Computed values

TlSn2Se3 (No. 71) | r2SCAN+rVV10, from the Fermi surface | direction-averaged plasma frequency 4.19 eV